{"compound": "orthorhombic Sn3SiGe", "space_group": "Imm2, no. 44", "method": "N12", "density of states within about 0.4 eV of the Fermi level [states/eV per atom]": 0.101}
{"compound": "orthorhombic Ti3CN2", "space_group": "Cmcm, no. 63", "method": "DFT-HSE06", "density of states within about 0.4 eV of the Fermi level [states/eV per atom]": 0.284}
{"compound": "monoclinic Y2Zn5Si", "space_group": "P2_1/m, no. 11", "method": "DFT-r2SCAN", "density of states within about 0.4 eV of the Fermi level [states/eV per atom]": 0.329}
{"compound": "monoclinic Hf10VSnSb4", "space_group": "C2, no. 5", "system": "phosphorus at the antimony position, on 1 of 8 sublattice sites", "method": "r2SCAN+rVV10", "density of states within about 0.4 eV of the Fermi level [states/eV per atom]": 0.720}
{"compound": "trigonal TaNb2N3", "space_group": "P-3m1, no. 164", "system": "oxygen at the nitrogen position (site 4 of 4), on 1 of 24 sublattice sites", "method": "DFT-HSE06", "density of states within about 0.4 eV of the Fermi level [states/eV per atom]": 0.107}
{"compound": "Ni3GeSe4", "space_group": "I-42m", "method": "DFT-PBEsol", "density of states within about 0.4 eV of the Fermi level [states/eV per atom]": 0.747}
{"compound": "HfTiSi", "space_group": "P31m", "system": "V substituting for Ti, 1 in 9", "method": "HISS", "density of states within about 0.4 eV of the Fermi level [states/eV per atom]": 0.341}
{"compound": "hexagonal V4InC2As", "space_group": "P-6m2, no. 187", "system": "titanium at the vanadium position (site 2 of 2), on 1 of 16 sublattice sites", "method": "DFT (LDA)", "density of states within about 0.4 eV of the Fermi level [states/eV per atom]": 0.625}